Simulation summary

Calculations on Li$_{4}$Ni$_{3}$Sn$_{3}$Sb$_{2}$O$_{16}$ (#8) with HSE06, on the structure from r2SCAN+U yield an optical dielectric constant ε$_{∞}$ calculated with HSE06 of 3.71.
Calculations on ZnAlPSe (#160) with HSE06, on the structure from HSEsol yield an optical dielectric constant ε$_{∞}$ calculated with HSE06 of 6.61.
With HSE06, on the structure from r2SCAN, we obtain for Pb$_{3}$ZnTa$_{2}$O$_{9}$ (#8) an optical dielectric constant ε$_{∞}$ calculated with HSE06 of 5.30.
With HSE06, on the structure from r2SCAN+rVV10, we obtain for lead monoselenide (PbSe) (#63) an optical dielectric constant ε$_{∞}$ calculated with HSE06 of 14.60. In the lab, PbSe (Fm-3m) shows an electronic permittivity of 22.9 (low temperature).
Calculations on Hg$_{3}$GeO$_{4}$ (#1) with HSE06, on the structure from r2SCAN yield an optical dielectric constant ε$_{∞}$ calculated with HSE06 of 4.47.
Calculations on Ti$_{3}$GeO$_{8}$ (#65) with HSE06, on the structure from r2SCAN+rVV10 yield an optical dielectric constant ε$_{∞}$ calculated with HSE06 of 5.50.
Calculations on Al$_{2}$GeO$_{4}$ (#40) with HSE06, on the structure from r2SCAN yield an optical dielectric constant ε$_{∞}$ calculated with HSE06 of 3.04.
Calculations on CaAuO$_{2}$ (#12) with HSE06, on the structure from r2SCAN yield an optical dielectric constant ε$_{∞}$ calculated with HSE06 of 5.95.
With HSE06, on the structure from r2SCAN, we obtain for Al$_{2}$CS (#122) an optical dielectric constant ε$_{∞}$ calculated with HSE06 of 5.87.
Calculations on LiGdO$_{2}$ (#62) with HSE06, on the structure from r2SCAN yield an optical dielectric constant ε$_{∞}$ calculated with HSE06 of 3.52.
With HSE06, on the structure from r2SCAN+rVV10, we obtain for BiSbTe$_{3}$ (#160) an optical dielectric constant ε$_{∞}$ calculated with HSE06 of 27.32.
Calculations on cubic barium dichloride with HSE06, on the structure from r2SCAN+rVV10 yield an optical dielectric constant ε$_{∞}$ calculated with HSE06 of 2.76.